DFT results

Formula & Space group & System & Functional & Isotropic HFCC for ¹³C [MHz] & ¹³C anisotropic hyperfine parameter b (A∥ = a + 2b) [MHz] & Voronoi atomic spin population ρ [electrons] \\
\hline
diamond (carbon) & - & Y_C, charge 0, spin 1/2, about Cs symmetry, nucleus: C with 4 C at 1.50 to 1.56 Å, 2.16 Å from the atom with the most spin, mean of 2 alike & PBEsol on HSE06 geometries & 7.53 & 1.44 & 0.010 \\
4H-SiC & P63mc & B on C's site next to Ga on Si's site, 4H polytype, charge -1, spin 1/2, on the hexagonal site of Si and the quasi-cubic site of C, about Cs symmetry, nucleus: C with 4 Si at 1.87 to 1.90 Å, 2.99 Å from the atom with the most spin, mean of 2 alike & PBEsol on HSE06 geometries & 11.8 & 5.82 & 0.054 \\